Calculated properties

| Formula | Symmetry | Functional | Remark | Result |
|---|---|---|---|---|
| orthorhombic germanium monosulfide (100)/trigonal Ag2BaS2(0001) interface | - | r²SCAN+rVV10 | - | interface separation energy 0.604 J m⁻²; minimum interfacial distance 2.66 angstrom; dipole potential step across the interface -0.378 eV |
| tetragonal V3B2(100)/tetragonal HgCdTe2(001) [zincblende (100)] interface | - | r²SCAN+rVV10 | this method failed a lab check: work of separation | interface separation energy 2.10 J m⁻² |
| orthorhombic NiNdGe3 | Cmmm | r²SCAN | - | electrical resistivity of a square nanowire 8 nm wide at 300 K (r2SCAN) 39.5 μΩ cm |
| L-Mg2NF(101)/tetragonal silver indium sulfide (110) heterojunction | - | r²SCAN+rVV10 with HSE06 band edges | - | valence-band offset (Mg2NF minus AgInS2) -0.626 eV; conduction-band offset (Mg2NF minus AgInS2) 1.59 eV |
| Ni on amorphous Al2O3 | - | r²SCAN | a learned potential made the glass | workfunction of the detached gate metal 4.39 eV; unrelaxed W_sep 1.66 J m⁻² |
| cobalt in platinum at 500 K | - | r²SCAN | - | free energy change per solute atom on segregation from the bulk to grain boundaries 0.088 eV; E_seg,min -0.084 eV; solute misfit volume -2.87 Å^3 |
| hexagonal gallium nitride (10-10)/orthorhombic distrontium silicide (001) heterojunction, lattice match 2 | - | r²SCAN+rVV10 with HSE06 band edges | - | valence-band offset (GaN minus Sr2Si) -2.15 eV; conduction-band offset (GaN minus Sr2Si) 0.253 eV |
| orthorhombic barium zinc fluoride (010)/cubic indium phosphide (110) interface | - | r²SCAN+rVV10 | - | interface separation energy 0.690 J m⁻²; minimum interfacial distance 2.33 angstrom; dipole potential step across the interface -1.15 eV |
| fcc copper(111)/orthorhombic arsenic pentoxide (101) interface | - | r²SCAN+rVV10 | - | minimum interfacial distance 1.94 angstrom; dipole potential step across the interface -1.20 eV |
| cubic holmium monotelluride (100)/cubic zinc selenide (110) interface | - | r²SCAN+rVV10 | - | minimum interfacial distance 2.74 angstrom; dipole potential step across the interface -1.00 eV |
| R-3m KBiS2(10-11) on P42/mnm SnO2(100) | - | r²SCAN+rVV10 | - | interface separation energy 0.619 J m⁻²; minimum interfacial distance 2.52 angstrom; dipole potential step across the interface -1.84 eV |
| junction between La0.5Y0.5Al0.5In0.5O3 and SrZrxTi1−xO3 (x = 0.25) on a (001) NdGaO3 substrate | - | a dielectric-dependent hybrid with spin–orbit coupling | - | valence-band offset (La0.5Y0.5Al0.5In0.5O3 minus SrZr0.25Ti0.75O3) 0.0363 eV; calculated band gap of La0.5Y0.5Al0.5In0.5O3 6.42 eV; calculated band gap of SrZr0.25Ti0.75O3 3.82 eV |